Formula; Symmetry; System; Theory; Remark; Result
ZrSnSe4; Cmc21; sheet, 1 layer; r²SCAN+D3(BJ); -; conduction-band effective mass 0.59 m₀
VW2Si6; C222; neutral vanadium-site vacancy (v_{V}), 36-atom cell, from the pure elements; DFT-LDA; doubtful: it includes the strain energy of another functional's geometry; E_form 3.22 eV
Sr8ZnBi5; I-4; neutral H interstitial defect (H_{i}), 28-atom cell; HSE; -; density of states within about 0.4 eV of the Fermi energy 0.275 states/eV per atom
RhPtNiAl3; P4mm; -; r²SCAN+SOC; -; density of states within about 0.4 eV of the Fermi energy 0.377 states/eV per atom
ScBi2SbSe6; Cm; sheet, 2 layers; HSE06+D3; -; conduction-band effective mass 0.21 m₀
Sr3Mn2O7; I4/mmm; neutral O vacancy (site 2 of 3), 48-atom cell, from the pure elements; BEEF-vdW; "not the ground state; doubtful: it includes the strain energy of another functional's geometry"; E_form 2.99 eV
Si2CGe(110); Fmm2; 9.7 Å film; GGA-PBEsol; -; IP 4.82 eV
Cu6InSn; P-6m2; (11-20) surface, 5.4 Å film; r²SCAN; -; calculated Eg 0.00 eV
ZrMo2O8 (zirconium(IV) molybdate); C2/c; -; HSE03; -; calculated Eg 4.12 eV
K2NaSbO4; I-4; (100) surface, 15.3 Å film; r²SCAN; -; calculated Eg 3.06 eV
La2Au2Al; P4/mbm; neutral Au-site vacancy (V_{Au}), 30-atom cell; r²SCAN+SOC; -; density of states within about 0.4 eV of the Fermi energy 0.701 states/eV per atom
Mg14YSn; P-6m2; neutral H interstitial defect (H_{i}), 32-atom cell, from the pure elements; r²SCAN; -; E_form -0.37 eV